Simulation summary

| Compound | Space group | Functional | Result |
|---|---|---|---|
| Ac3Cu4Si4 (112) | Immm | r²SCAN | E_surf 1.08 J m-2 |
| HfAl4Si2C6 | P-3m1 | HSE06 | calculated E_g 0.13 eV |
| Cd2Cr3IrS8 | P4_332 | r²SCAN | net magnetic moment μ 0.64 μ_B/atom |
| K2CaSnO4 | I-4 | HSE06 | calculated E_g (direct) 4.38 eV; D_calc 3.20 g/cm3; decomposition energy ΔE_d (compound minus competing phases) 40 meV per atom |
| TiW2 | Fd-3m | r²SCAN | D_calc 13.40 g/cm3; decomposition energy ΔE_d (compound minus competing phases) 116 meV per atom; atomization energy per atom 6.83 eV/atom; DOS at E_F 0.37 per eV per atom |
| Fe13Ir3 (210) | P4/mmm | r²SCAN | E_surf 2.66 J m-2 |
| KLa4Ti12Bi18 | C2/m | r2SCAN+rVV10 | D_calc 9.03 g/cm3; decomposition energy ΔE_d (compound minus competing phases) 5 meV per atom; atomization energy per atom 4.05 eV/atom; DOS at E_F 0.50 per eV per atom |
| Bi2Mg16O19 | Aem2 | r2SCAN+U | V/N 10.4 Å³ per atom |
| Au2Al3Si | Pn-3m | r²SCAN | D_calc 7.84 g/cm3; decomposition energy ΔE_d (compound minus competing phases) 78 meV per atom; atomization energy per atom 4.01 eV/atom; DOS at E_F 0.25 per eV per atom |
| Fe3Al3Si2 (011) | P-1 | r²SCAN | vacuum work function 4.57 eV |
| AgPbRu2O7 (100) | Imma | r²SCAN | vacuum work function 5.45 eV |
| Mg16Cd7GeSe8S16 | Pm | HSEsol | calculated E_g 2.08 eV |